Simulation summary

## wurtzite Al<sub>0.67</sub>Sc<sub>0.33</sub>N(0001) thin-film capacitor with its top and bottom W(110) electrodes shorted together, 8 cation planes thick, ordered alloy with zigzag chains of the rarer cation, bcc W strained to fit the film, abrupt single-domain model, with 1 N added for each outermost cation at its top interface, polarized toward the top interface
RPBE on r2SCAN+rVV10 geometries results
remark: the same calculation in HSE06 missed its lab check
n-type Schottky barrier with polarisation pointing away from the interface: 0.88 eV
n-type SBH (polarization into the interface): 1.72 eV
E<sub>F</sub> − E<sub>V</sub> at the interface that the polarisation points away from: 2.17 eV
hole barrier height for polarization directed toward the interface: 1.32 eV